cluster of 4 Pd atoms on bare CoSi₂(111) ending in Si-Co-Si, lowest-energy geometry found, no chemical reaction with the support
functional: r2SCAN+rVV10
remark: this method missed its lab check; this method wrongly makes the bulk metal magnetic
energy per atom relative to the bulk metal: -0.52 eV

EtSH adsorbed on α-quartz SiO2(0001) with 9.7 F per nm², intact molecule, surface coverage 0.70 nm^-2
functional: r2SCAN+rVV10
deformation energy of the surface: 0.02 eV
deformation energy of the adsorbate: 0.00 eV
interaction energy of the deformed adsorbate and surface: -0.33 eV
nonlocal dispersion term of the adsorption energy: -0.17 eV